First-principles data

pristine TiN(100) against an amorphous Al2O3 surface carrying 7.2 OH groups per nm², initial uptake of bis(cyclopentadienyl)dihydridomolybdenum after the inhibitor acetic acid (100 Pa; a full layer wherever it stays), precursor pressure of 10 Pa | transition-state theory on rev-vdW-DF2//r2SCAN+rVV10 (no better than guessing on published processes) (remark: this method missed its lab check on sticking probabilities; first steps on ideal surfaces, not a film's selectivity; one patch of a glass that a learned potential made; the slab has a lower form; this approach missed its lab check on selectivity; uptake on Al2O3 is rough; uptake on TiN(100) is rough) | decimal log of the ratio of uptake rates on TiN(100) and on Al2O3 at 150 °C -0.4